Simulation summary

The etch step *NH2 + *NH → *N + NH3(g) (NH3 forming from NH2 and a neighbouring NH; once the site has reacted with 3 HCl) on bare cubic TaN(100), distorted (1.54 nm² cell) was studied in rev-vdW-DF2//r2SCAN+rVV10 (remark: not checked against measurements; a better way to the gas may need less; its electronic state is in doubt; other bonds change too; the ideal slab's distortion is peculiar to this cell; the reference surface relaxed to a lower form), where its reaction energy of the product desorption step equals 1.87 eV.
Within HSE06-D3(BJ)//r2SCAN+rVV10 with a CCSD(T) cluster correction, the reaction Zn-O-H* + AlMe3 → Zn-O-AlMe2* + CH4 (next cycle's ligand exchange; following O-H* + ZnMe2 → O-ZnMe* + CH4 and then O-ZnMe* + H2O → O-Zn(OH)* + CH4; the grafted Zn is bonded to one O and one OH of the surface) on α-cristobalite SiO2(101) surface with 4.9 single silanol groups/nm² (in-plane supercell area of 1.63 nm²) (remark: not checked against measurements; includes a rearrangement after desorption) is found to have an energy cost of releasing the product molecule from the surface into the gas phase of -0.09 eV.
The reaction PH3(g) + Cl* → PH2* + HCl(g) (exchange with a surface group; the molecule's H atom bonds to the surface group's Cl atom, and the rest of the molecule stays on the surface) at a surface Ga atom on otherwise clean GaAs(001)-c(4×4)α (a neighbouring As bears H, the dimer is the middle one of its block, 1.28 nm² cell) was studied in RPBE//r2SCAN+rVV10 (remark: not checked against measurements; includes a rearrangement after desorption), where its E_des (product) equals -0.55 eV.
The etch step *OH + *OH → *O + H2O(g) (H2O forming from OH and a neighbouring OH; once the site has reacted with 2 HCl) on tetragonal SrTiO3(001) (clean, TiO2-terminated) (surface area of 1.21 nm² per cell) was studied in r2SCAN+rVV10 (remark: not checked against measurements; a better way to the gas may need less), where its reaction energy of the product desorption step equals 1.34 eV.
Within HSE06-D3(BJ)//r2SCAN+rVV10, the etch step (*Si)(*SiH)2Si• + SF4(g) → (*Si)(*SiH)2SiF + SF3(g) (the dangling bond taking F from SF4) on H-covered Si(110) with one adatom bound to each topmost Si (simulation cell of 1.25 nm²) (remark: not checked against measurements; a structure isn't fully relaxed; its electronic state is in doubt) is found to have an energy required to desorb the volatile reaction product of 0.20 eV.
Within ωB97M-V//r2SCAN+rVV10, the ligand transfer Cl* + HCOOH → HCOO* + HCl, which hands HCOO to a top Ga atom (originally bonded to 3 N and 2 Cl) on GaN (0001) slab carrying 0.75 Cl per top Ga (surface area of 1.05 nm² per cell) (remark: not checked against measurements; includes a rearrangement after desorption; other bonds change too; the polar slab has an unscreened field; the product has a lower form) is found to have a reaction energy of the product desorption step of -0.14 eV.
The etch step *Al + *NH2 + HCl(g) → *Al-Cl + NH3(g) (HCl turning NH2 into NH3; once the site has reacted with 1 HCl) on AlN(10-10) with coadsorbed NH2 (one on each surface Al) and H (one on each surface N) (simulation cell of 0.93 nm²) was studied in RPBE//r2SCAN+rVV10 (remark: not checked against measurements; a better way to the gas may need less; includes a rearrangement after desorption; includes the relief of any strain from the step before), where its energy required to desorb the volatile reaction product equals -2.69 eV.
The etch step (*N)2(*NH)SiH + HF(g) + H2O(g) → (*N)(*NH)SiHF + *NH + H2O(g) (HF breaking the Si-N back bond (to *N), with H2O as the proton's relay) on β-Si3N4(0001) surface with 6.0 Si-H and 6.0 NH groups per nm² (simulation cell of 1.50 nm²) was studied in HSE06-D3(BJ)//r2SCAN+rVV10 with a CCSD(T) cluster correction (remark: not checked against measurements; a better way to the gas may need less), where its energy required to desorb the volatile reaction product equals 0.28 eV.